Formula  Space group  Theory  Result
Ba3CuAu3  Imm2  DFT-r2SCAN  unscreened plasma energy of free electrons 3.17 eV; least unscreened plasma energy over polarisations 2.84 eV; lowest plasmon 7.25 eV; plasmonic quality −ε1/ε2 at 633 nm 0.28; sunlight absorbed by an opaque piece 48 %; daylight through a 10 nm film 41 %
YHfCo2  P4/mmm  DFT-r2SCAN  unscreened plasma energy of free electrons 4.64 eV; lowest plasmon 13.70 eV; sunlight absorbed by an opaque piece 50 %; daylight through a 10 nm film 26 %; width of hyperbolic range 0.00 eV; mean interband ε2 from 800 to 2500 nm 11
Sc3RuPd2  P4/mmm  DFT-r2SCAN  unscreened plasma energy of free electrons 5.14 eV; least unscreened plasma energy over polarisations 4.58 eV; lowest plasmon 11.02 eV; plasmonic quality −ε1/ε2 at 633 nm 0.28; sunlight absorbed by an opaque piece 41 %; daylight through a 10 nm film 40 %
Sr3Fe2PdO9  P-3m1  r²SCAN+U  unscreened plasma energy of free electrons 1.81 eV; least unscreened plasma energy over polarisations 1.71 eV; lowest plasmon 5.90 eV; sunlight absorbed by an opaque piece 64 %; daylight through a 10 nm film 47 %; width of hyperbolic range 0.00 eV
Ba3LaB24  P4/mmm  DFT-r2SCAN  unscreened plasma energy of free electrons 2.79 eV; least unscreened plasma energy over polarisations 1.68 eV; lowest plasmon 1.07 eV; width of clear window above plasmon 0.93 eV; sunlight absorbed by an opaque piece 69 %; daylight through a 10 nm film 62 %
Hf3Rh2Ir  P-3m1  DFT-r2SCAN  unscreened plasma energy of free electrons 5.37 eV; least unscreened plasma energy over polarisations 5.26 eV; lowest plasmon 12.48 eV; plasmonic quality −ε1/ε2 at 633 nm 0.65; sunlight absorbed by an opaque piece 38 %; daylight through a 10 nm film 52 %
Mg3Zn11  Immm  DFT-r2SCAN  unscreened plasma energy of free electrons 7.69 eV; least unscreened plasma energy over polarisations 7.43 eV; lowest plasmon 11.98 eV; plasmonic quality −ε1/ε2 at 633 nm 0.76; sunlight absorbed by an opaque piece 18 %; daylight through a 10 nm film 12 %
SrPdZn2Ga  Imm2  DFT-r2SCAN  unscreened plasma energy of free electrons 5.52 eV; least unscreened plasma energy over polarisations 4.88 eV; lowest plasmon 11.61 eV; plasmonic quality −ε1/ε2 at 633 nm 0.93; sunlight absorbed by an opaque piece 30 %; daylight through a 10 nm film 33 %
Mg5Pd2Ag  Pbam  DFT-r2SCAN  unscreened plasma energy of free electrons 6.23 eV; least unscreened plasma energy over polarisations 5.93 eV; lowest plasmon 8.72 eV; plasmonic quality −ε1/ε2 at 633 nm 1.1; sunlight absorbed by an opaque piece 21 %; daylight through a 10 nm film 34 %
Sc8CSe3S4  R-3m  DFT-r2SCAN  unscreened plasma energy of free electrons 3.10 eV; least unscreened plasma energy over polarisations 3.01 eV; lowest plasmon 19.06 eV; plasmonic quality −ε1/ε2 at 633 nm 0.22; sunlight absorbed by an opaque piece 54 %; daylight through a 10 nm film 66 %
Zr3Zn2  C2/m  DFT-r2SCAN  unscreened plasma energy of free electrons 2.05 eV; least unscreened plasma energy over polarisations 1.84 eV; lowest plasmon 15.10 eV; sunlight absorbed by an opaque piece 42 %; daylight through a 10 nm film 20 %; width of hyperbolic range 0.00 eV
SrNiCu2  R-3m  DFT-r2SCAN  unscreened plasma energy of free electrons 4.83 eV; least unscreened plasma energy over polarisations 3.03 eV; lowest plasmon 6.77 eV; plasmonic quality −ε1/ε2 at 633 nm 0.29; sunlight absorbed by an opaque piece 42 %; daylight through a 10 nm film 34 %
Hf2TlC MAX phase  -  DFT-r2SCAN  unscreened plasma energy of free electrons 4.20 eV; least unscreened plasma energy over polarisations 1.94 eV; lowest plasmon 14.89 eV; sunlight absorbed by an opaque piece 46 %; daylight through a 10 nm film 24 %; width of hyperbolic range 0.00 eV
Ca4PdAl3  Pmm2  DFT-r2SCAN  unscreened plasma energy of free electrons 3.53 eV; least unscreened plasma energy over polarisations 1.88 eV; lowest plasmon 11.25 eV; plasmonic quality −ε1/ε2 at 633 nm 0.63; sunlight absorbed by an opaque piece 36 %; daylight through a 10 nm film 38 %
Mg3Pd7  C2/m  DFT-r2SCAN  unscreened plasma energy of free electrons 4.44 eV; least unscreened plasma energy over polarisations 3.58 eV; plasmonic quality −ε1/ε2 at 633 nm 0.32; sunlight absorbed by an opaque piece 36 %; daylight through a 10 nm film 24 %; width of hyperbolic range 0.00 eV
MgGaSn2  P4/mmm  DFT-r2SCAN  unscreened plasma energy of free electrons 9.12 eV; least unscreened plasma energy over polarisations 7.70 eV; lowest plasmon 13.11 eV; plasmonic quality −ε1/ε2 at 633 nm 1.3; sunlight absorbed by an opaque piece 16 %; daylight through a 10 nm film 11 %
Pt2MnSi  Cmcm  DFT-r2SCAN  unscreened plasma energy of free electrons 4.74 eV; least unscreened plasma energy over polarisations 3.82 eV; sunlight absorbed by an opaque piece 49 %; daylight through a 10 nm film 25 %; mean interband ε2 from 800 to 2500 nm 15
WCoRuIr  Pmmm  DFT-r2SCAN  unscreened plasma energy of free electrons 4.37 eV; least unscreened plasma energy over polarisations 3.35 eV; plasmonic quality −ε1/ε2 at 633 nm 0.06; sunlight absorbed by an opaque piece 32 %; daylight through a 10 nm film 8 %; width of hyperbolic range 0.00 eV
Ir4Ag2B3  Amm2  DFT-r2SCAN  unscreened plasma energy of free electrons 5.35 eV; least unscreened plasma energy over polarisations 2.90 eV; lowest plasmon 23.87 eV; sunlight absorbed by an opaque piece 44 %; daylight through a 10 nm film 31 %; width of hyperbolic range 0.00 eV
Sc5SiS5  C2/m  DFT-r2SCAN  unscreened plasma energy of free electrons 2.97 eV; least unscreened plasma energy over polarisations 2.68 eV; lowest plasmon 0.97 eV; width of clear window above plasmon 0.08 eV; sunlight absorbed by an opaque piece 67 %; daylight through a 10 nm film 51 %
MgAg2  I4/mmm  DFT-r2SCAN  unscreened plasma energy of free electrons 8.59 eV; least unscreened plasma energy over polarisations 8.38 eV; lowest plasmon 7.31 eV; plasmonic quality −ε1/ε2 at 633 nm 4.4; sunlight absorbed by an opaque piece 13 %; daylight through a 10 nm film 52 %
MnCo2Ru  P4/mmm  DFT-r2SCAN  unscreened plasma energy of free electrons 4.03 eV; least unscreened plasma energy over polarisations 3.94 eV; lowest plasmon 22.41 eV; sunlight absorbed by an opaque piece 35 %; daylight through a 10 nm film 9 %; width of hyperbolic range 0.00 eV
Ti3Rh4Zn  P4/mmm  DFT-r2SCAN  unscreened plasma energy of free electrons 4.01 eV; least unscreened plasma energy over polarisations 2.47 eV; lowest plasmon 10.92 eV; sunlight absorbed by an opaque piece 46 %; daylight through a 10 nm film 23 %; width of hyperbolic range 0.00 eV
La2MgPd3Zn4  P-4m2  DFT-r2SCAN  unscreened plasma energy of free electrons 4.29 eV; least unscreened plasma energy over polarisations 3.01 eV; lowest plasmon 11.98 eV; plasmonic quality −ε1/ε2 at 633 nm 0.71; sunlight absorbed by an opaque piece 32 %; daylight through a 10 nm film 37 %